Calculated properties

Within DFT-PBE, HfSiO4 (I41md) (remark: doubtful: it includes the strain energy of another functional's geometry) is found to have a formation energy of -3.0 eV/atom. Experimentally, HfSiO4 (hafnon (zircon structure), I41/amd) has a formation enthalpy of -2050.6 kJ/mol (298 K, drop solution calorimetry). Within vdW-DF2, the Sr-Pt compound SrPt2 (Fd-3m) (remark: doubtful: it includes the strain energy of another functional's geometry) is found to have a formation energy of -1.0 eV/atom.